DFT results

formula; space group; system; theory; remark; result; lab value
alpha-quartz silica; P3221; -; optB88-vdW//rev-vdW-DF2; not checked against measurements; E_form -2.96 eV/atom; formation enthalpy -910.94 kJ/mol (alpha quartz)
reaction of adsorbed Ta(CH3) with adsorbed H to give adsorbed Ta and adsorbed CH4 on the Si-terminated (10-12) surface of TaSi2; -; -; r²SCAN+rVV10//rev-vdW-DF2; "the same calculation in rev-vdW-DF2 missed its lab check; the saddle is only one stage's, and another may be higher; DFT didn't follow the whole path"; transition-state energy relative to the separately adsorbed reactants 1.06 eV; -
a-HfO2 with an OH site density of 6.7 sites/nm²; -; "reaction C3H9OSi* + H2 → C3H10OSi + H* at a full inhibitor layer of (dimethylamino)trimethylsilane (bound by SiMe3(NMe2) + H* → SiC3H9* + C2H7N; 2.5 per nm²), at a gas pressure of 10 Pa, in a 1.19 nm² simulation cell"; transition-state theory on rev-vdW-DF2//r²SCAN+rVV10; "r2SCAN+rVV10 missed its lab check on layers' densities and losses; one patch of a glass that a learned potential made"; "Arrhenius Ea of the reaction from the adsorbed state at 250 °C 1.64 eV; lg(k/s⁻¹) for the reaction starting from the adsorbed state, 250 °C -5.6; common logarithm of the rate coefficient for the reverse process (per second) at 250 °C 12.3; decadic logarithm of the reaction probability per incident molecule at 250 °C -18.6"; -
a-GaZnO (Ga:Zn = 2:1); -; "Ga atom (bonded to 5 O; 3.59 Å from the defect) at an O vacancy holding one H (charge +1; as H on metal; the missing O was bonded to 2 Ga and 1 Zn; nearest metals Ga at 1.8 Å, Zn at 2.2 Å, Ga at 2.8 Å, Ga at 3.1 Å and Ga at 3.3 Å)"; DFT (r2SCAN); "not checked against measurements; a learned potential made the glass; without the cell's charged background, about 0.2 eV higher per unit of positive charge; with the core hole its sign may differ"; "initial-state chemical shift of the Ga 1s binding energy from its mean in the defect-free film -0.18 eV; initial-state gallium 1s core-electron binding energy minus that of the same atom without the defect -0.27 eV"; -
perovskite SrHfO3 with 1 Mg and 2 Ta both substituting for Hf per 8 formula units; -; lowest arrangement found, stress-free, space group P-1, pseudocubic axes a ≤ b ≤ c, single domain at 0 K and fixed strain; r²SCAN+rVV10 with PBEsol's Born charges and ε∞; this method missed its lab check; "average static permittivity ⟨εs⟩ 31.2; static relative permittivity along the a axis 31.9; εb(0) 31.5; static k value in the c direction 30.1"; -
Br + Sb system (two neutral atoms in free space); -; zero of energy at infinitely separated atoms, lowest electronic state obtained; scalar-relativistic r²SCAN; not checked against measurements; "potential energy of interaction with the atoms 1.3 Å apart 62.04 eV; potential energy of interaction with the atoms 1.4 Å apart 41.32 eV; potential energy of interaction with the atoms 1.5 Å apart 26.96 eV; potential energy of interaction with the atoms 1.6 Å apart 16.99 eV; potential energy of interaction with the atoms 1.8 Å apart 5.371 eV; potential energy of interaction with the atoms 2 Å apart 0.068 eV"; -
a-Al2O3 with an OH site density of 7.2 sites/nm²; -; "reaction O-H* + Ru(EtCp)2 → O-Ru(EtCp)* + EtCpH (Ru(EtCp)2 = bis(ethylcyclopentadienyl)ruthenium) at a full inhibitor layer of butylphosphonic acid (bound by BuPO3H2 + OH* → PC4H10O3* + H2O; 5.4 per nm²), at a gas pressure of 10 Pa, in a 1.11 nm² simulation cell"; transition-state theory on ωB97M-V//r²SCAN+rVV10; "not checked against measurements; from a constrained structure, not a true saddle; one patch of a glass that a learned potential made; the final products' energy is unknown; the reference layer relaxed to a lower form; the slab has a lower form; with estimated vibrations"; "common logarithm of the net per-site reaction rate in s⁻¹ at 150 °C, competition from other reactions ignored -138.9; common logarithm of the net per-site reaction rate in s⁻¹ at 250 °C, competition from other reactions ignored -112.9; common logarithm of the net per-site reaction rate in s⁻¹ at 350 °C, competition from other reactions ignored -95.1"; -
H_O in low-density a-InGaZnO4 (5.24 g/cm³); -; no. of sampled sites that can trap electrons: 24, Fermi level position: CBM; DFT (r2SCAN); "a learned potential made the glass; not checked against measurements"; percentage of sites whose stable charge state is +1 100 %; -